DFT results

Within DD-PBE0 on HSE06 geometries, Ge on Al's site in α-Al2O3 in R-3c (charge 0, spin 1/2, about C3 symmetry, nucleus: Al with 6 O at 1.84 to 1.98 Å, 2.85 Å from the atom with the most spin, mean of 3 alike) (remark: this charge is never the stable one) is found to have an e²qQ/h of ²⁷Al of 1.97 MHz and a site spin magnetisation (Voronoi-cell integration) of -0.002 electrons. Within HSE06, the (V_Al + H_i) complex in AlN (aluminium nitride) (charge -1, spin 1/2, about Cs symmetry, nucleus: Al with 4 N at 1.87 to 1.90 Å, 1.87 Å from the atom with the most spin) is found to have an e²qQ/h of ²⁷Al of 3.93 MHz, a η_EFG of 0.04, a site spin magnetisation (Voronoi-cell integration) of 0.001 electrons, a site-projected net spin of s character (PAW sphere) of -0.003 electrons, a PAW-sphere p spin population of the atom of -0.005 electrons and a Nd↑ − Nd↓ in the atom's PAW sphere of 0.004 electrons.